Simulation summary

Task: estimate the DFT (r2SCAN) result for a Si dangling bond (backed by three N) near the interface of SiO2 on Si3N4 (2.0 Å into the amorphous Si3N4 from interface 1, total charge 0, reaction: Si-H → bare Si + H on a nearby anion) (remark: one path at one site in one model; the products have a lower arrangement; only H's modes are counted; not checked against measurements).
Answer: forward-barrier shift from zero-point motion with hydrogen -0.068 eV, ZPE correction to the forward barrier (D) -0.048 eV, zero-point energy correction to the reverse barrier for hydrogen -0.150 eV, ΔE_ZPE,rev (D) -0.106 eV, reaction ZPE change, products minus reactants, with ¹H 0.083 eV and change in reaction energy due to zero-point energy, deuterated 0.059 eV

Task: estimate the transition-state theory on rev-vdW-DF2//r²SCAN+rVV10 (no better than guessing on published processes) result for the initial uptake of Mo(CO)6 after the inhibitor CF3COOH (100 Pa; a layer with a one-molecule gap in each cell wherever it stays) on bare W(110) versus amorphous Si3N4 with surface densities of 4.3 nm⁻² NH2 and 4.3 nm⁻² NH (precursor at 10 Pa) (remark: this method missed its lab check on sticking probabilities; first steps on ideal surfaces, not a film's selectivity; one patch of a glass that a learned potential made; the slab has a lower form; this approach missed its lab check on selectivity; uptake on Si3N4 may be too high; uptake on W(110) is rough).
Answer: log10 of the W(110)/Si3N4 uptake rate ratio at 150 °C 14.4, log10 of the W(110)/Si3N4 uptake rate ratio at 250 °C 12.1 and log10 of the W(110)/Si3N4 uptake rate ratio at 350 °C 10.5

Task: estimate the LAK on r²SCAN geometries result for interstitial H (charge 0; as a hydroxyl; nearest metals Ga at 2.1 Å, Ga at 2.4 Å, Ga at 2.6 Å, Ga at 2.9 Å and Ga at 3.4 Å) in Ga2O3 (amorphous) (remark: not checked against measurements; a learned potential made the glass; this form is never the stable one in HSE06).
Answer: overall ESR hyperfine broadening from In, Ga and H nuclei (standard deviation σ) 116.2 mT, standard deviation of the full EPR spectrum due to In, Ga and H hyperfine splittings excluding the largest-contributing nucleus 2.9 mT and fractional spin participation ratio in a supercell of approximately 180 atoms 0.024

Task: estimate the r²SCAN ΔSCF on r²SCAN+rVV10 geometries result for a surface W atom (bonded to 6 C; 2.8 Å below the surface's top heavy atom; one of 12 alike) of bare WC(0001), ending in W (remark: its lab check passed, but had no case like this; the slab is probably too thin, so it may be 0.4 eV off; its calibration, in a metal, may not carry over).
Answer: W 4f7/2 BE (vs. EF, one-point calibration to experiment) 31.75 eV

Task: estimate the r²SCAN+rVV10 result for the etch step (*O)2SiF2 + HCl(g) + NH3(g) → (*O)SiClF2 + *OH + NH3(g) (HCl breaking the Si-O back bond, with NH3 as the proton's relay; once the site has reacted with 1 HF) on SiO2 (amorphous, OH surface density 4.1/nm²) (at the Si that starts bonded to F at 1.57, F at 1.58, O at 1.60 and O at 1.61 Å, whose 1.61 Å bond breaks, 1.45 nm² cell) (remark: one patch of a glass that a learned potential made; one site of one small amorphous model; the surface is metastable, as it has a lower form).
Answer: vacuum-referenced highest occupied eigenvalue of the slab prior to the step -8.03 eV, vacuum-referenced lowest unoccupied eigenvalue of the slab prior to the step -1.70 eV, vacuum-referenced energy of the slab's highest occupied state after reaction and desorption of any volatile product -8.23 eV and lowest unoccupied orbital energy ε_LUMO of the slab relative to E_vac (post-step, any volatile product removed) -1.81 eV

Q: What does HSE06 on r²SCAN+rVV10 geometries give for tetragonal (P42/nmc) HfO2 with Mo on 12.5% of the cation sites and compensating vacancies on 6.25% of the cation sites (stress-free, one quasi-random Hf26Mo4O64 cell) (remark: the same calculation in r2SCAN+rVV10 missed its lab check; the tetragonal cell is distorted, and is tetragonal only on average)?
A: The relative energy with respect to the ferroelectric Pca2_1 phase is -7.3 meV per formula unit.

Task: estimate the ωB97M-V/C-PCM//B3LYP-D4 result for the splitting of the Ge-Ge bond by NH3 under aqueous conditions in the GeH2(GeH3)-GeH3 cluster representing germanium (3 further explicit waters, etchant at 1 mol/L, direct path with no adduct) (remark: this method missed its lab check; no saddle was found, so a constrained structure stands in for it; in ωB97M-V/SMD it lies below a neighboring minimum, so is no barrier from that side).
Answer: free energy ΔG at 25 °C of the first activated complex, in which Ge-N forms as Ge-Ge breaks, taking the separated reactants as zero 142.3 kJ/mol

Q: What does LAK + Boltzmann transport with a constant relaxation time give for Rh3InPbS2 [R-3m] (r2SCAN structure) (remark: the same calculation in r2SCAN missed its lab check on Hall coefficients for a constant mean free path; a component's sign depends on the scattering that is assumed; so anisotropic that a polycrystal's value can lie far from the mean)?
A: The ordinary low-field Hall coefficient RH for B ∥ a at 295 K (negative for electrons) is 40.3 ×10⁻¹⁰ m³/C, the weak-field ordinary Hall constant at 295 K for a c-axis field (positive if hole-like) is 18.4 ×10⁻¹⁰ m³/C and the 295 K ordinary Hall coeff. (low field, avg. over directions, − for electrons, + for holes) is 33.0 ×10⁻¹⁰ m³/C.

Task: estimate the B2GP-PLYP-D3(BJ)//ωB97X-D3(BJ) result for the gas-phase dissociative ionization e⁻ + B(vinyl)Cl2 → B(vinyl)Cl + Cl⁺ + 2 e⁻ (remark: not checked against measurements).
Answer: thermochemical onset at 0 K 18.03 eV

Q: What does ωB97X-D3(BJ) give for the gas-phase reaction of CpNi(η³-C3H5) with BH3 to give CpNiH and BH2CH2CHCH2?
A: The bond length r(Ni–C) (reactant 1, reacting bond) is 1.94 Å, the Mayer bond order in reactant 1 of the Ni–C bond involved in the reaction is 1.96, the Hirshfeld stockholder charge of the first reactant's nickel atom is 0.10 e, the r(B-H) for the reacting bond of reactant 2 is 1.20 Å, the Mayer bond index for the B-H bond that reacts in the second reactant is 0.98 and the Hirshfeld charge of the boron atom in the second reactant is 0.18 e.

Q: What does DFT (r2SCAN) give for an Er-for-Hf substitution in orthorhombic hafnium zirconate [Cmmm]?
A: The unpaired electron count excluding 4f shells at charge 0 is 1 and the unpaired electron count excluding 4f shells at charge -1 is 0.0.

Task: estimate the DFT (PBEsol) result for C interstitial at the 1/3⟨11-20⟩(0001) edge dislocation in hexagonal ruthenium metal [P63/mmc] (Burgers vector 1/3⟨11-20⟩, line along ⟨1-100⟩, glide plane (0001), one defect per 9.3 Å of line).
Answer: distance between C and its closest neighboring atom at the core 2 Å, q_Löwdin(C) at the dislocation core -0.66 e, separation between the most favourable binding site and the centre of the dislocation core 1.0 Å and Voronoi excess volume of its most favourable core site before segregation 4.2 %

Task: estimate the r²SCAN+rVV10 result for the 5-cation-layer unsupported (100) slab of polar Pmn2_1 HfO2 (indexed on a 3.4 × 5.1 × 3.8 Å cell, bare) (remark: not checked against measurements; the k-mesh can miss a band edge).
Answer: EA (bulk band edge, mean of both faces) 1.36 eV

Task: estimate the DFT (r2SCAN) result for a Ga atom (bonded to 4 O at 1.82 to 1.86 Å) in low-density amorphous InGaZnO4 (4.75 g/cm³) (defect-free, quenched sample 7) (remark: such values missed their lab check; a learned potential made the glass; the sign means little, as η is near 1).
Answer: C_Q(⁷¹Ga) -9.9 MHz and quadrupole asymmetry parameter η 0.93

Q: What does PBE0-D3(BJ) give for the gas-phase reaction AlH2F → AlH + HF (remark: not checked against measurements)?
A: The single-step barrier height in enthalpy at 298 K is 315.6 kJ/mol and the STS − S_reactants at 298 K and 1 bar, single step is 10 J/(mol K).

Task: estimate the DFT (r2SCAN) result for an O atom (bonded to 1 In and 2 Ga; 3.29 Å from the defect) at interstitial H (charge -1; as H on metal; nearest metals Zn at 1.6 Å, Ga at 1.9 Å, Zn at 2.3 Å, Ga at 2.8 Å and Ga at 3.0 Å) in amorphous oxide with a metal composition of In:Ga:Zn = 2:3:1 (remark: not checked against measurements; a learned potential made the glass; usually not the lowest form at this charge; without the cell's charged background, about 0.2 eV higher per unit of positive charge; with the core hole its sign may differ).
Answer: initial-state O 1s core-level binding energy shift relative to the O average in the defect-free film -0.57 eV and ΔEB(O 1s, initial state) with respect to the same site in the defect-free cell -0.26 eV

Q: What does HSE06 ΔSCF give for an O atom (bonded to 3 Hf at 2.05 to 2.29 Å; 2.8 Å from the defect's centre; 1.7 Å into the amorphous HfO2 from the interface) at Ti on Hf's site (charge -3; spin moment 1 μB; at the interface) in a stack of HfO2 on SiO2 (both amorphous) (remark: atoms' shifts narrowly missed their lab check; one small model of the interface; the mean of any spin-split line; includes a wider rearrangement of the stack; atoms move off their sites)?
A: The ΔEB(O 1s) relative to the same atom in the defect-free system is -2.02 eV.

Task: estimate the r²SCAN-D4//ωB97X-D3(BJ) result for gaseous Te(SH) (name: (sulfanyl)tellurium) (remark: not checked against measurements).
Answer: vertical IE 8.48 eV, EA (vertical) 1.77 eV, adiabatic electron affinity 1.91 eV and E(neutral) − E(anion) at the anion's equilibrium geometry 1.92 eV

Task: estimate the optB88-vdW//rev-vdW-DF2 result for the reaction Al(C2H5)3* → Al(C2H5)2* + C2H5* on Al-terminated θ-CuAl2(001) precovered with 1.1 dmap per nm² (1.83 nm² cell, dmap: 1-dimethylamino-2-propoxide) (remark: the same calculation in rev-vdW-DF2 missed its lab check on clean surfaces' barriers; the saddle has no imaginary mode on a rigid slab; the saddle is mainly another motion than the bond's breaking; the clean surface's cell may differ in width).
Answer: difference in gas-referenced transition-state energy between the covered and clean surfaces (covered − clean) -0.13 eV

Q: What does optB88-vdW//rev-vdW-DF2 give for the loss of one H atom from adsorbed CH3NH2 to the Co/Si-terminated CoSi2(110) surface, leaving CH3NH* and H* (remark: the same calculation in rev-vdW-DF2 missed its lab check)?
A: The transition-state energy relative to the adsorbed reactant is 1.00 eV and the transition-state energy referenced to the vapour-phase reactant is -0.24 eV.

Q: What does r²SCAN+rVV10 + spin-orbit coupling give for an interstitial sulfur atom inside an isolated MoS2 monolayer (2H polytype) with both in-plane lattice constants expanded by 4% (remark: the same atoms are lower as another defect; such values missed their lab check)?
A: The (+/0) donor level above the valence band is -0.04 eV, the donor ionization energy (+/0) is 0.91 eV, the (+1/0) transition level referenced to vacuum is -5.94 eV, the acceptor ionization energy (0/−) is 1.30 eV, the (0/−) acceptor level below the conduction band is -0.43 eV and the (0/-1) transition level referenced to vacuum is -4.60 eV.

Q: What does RPBE//rev-vdW-DF2 give for HCl(ads) on Si-terminated t-MoSi2(112) with preadsorbed Si (4.8 nm⁻²) (1.24 nm² cell) (remark: the same calculation in rev-vdW-DF2 missed its lab check on clean surfaces)?
A: The adsorption energy (negative values indicate binding) is 0.08 eV and the adsorption energy relative to that on the clean surface (positive = destabilized) is 0.07 eV.

Q: What does r²SCAN+rVV10 give for an isolated slab with 6 metal-atom layers built from bulk P21/c ZrO2 in the (010) orientation (with 2 NH3 taken up on each face per 27 Å² cell) (remark: the same calculation in HSE06 missed its lab check; sensitive to the arrangement of H; the k-mesh can miss a band edge)?
A: The mean bulk-based ionization potential (IP) of the top and bottom surfaces is 4.83 eV.

Task: estimate the DFT (r2SCAN) result for an O atom (bonded to 2 In and 2 Zn; 2.81 Å from the defect) at an O vacancy holding two H (charge 0; as two H on metals; the missing O was bonded to 3 In and 1 Zn; nearest metals In at 1.9 Å, In at 2.5 Å, In at 2.5 Å, Zn at 2.6 Å and In at 3.6 Å) in amorphous oxide with a metal composition of In:Ga:Zn = 5:1:3 (remark: such values missed their lab check; a learned potential made the glass).
Answer: nuclear quadrupole coupling constant C_Q of ¹⁷O 2.03 MHz and quadrupole asymmetry parameter η 0.88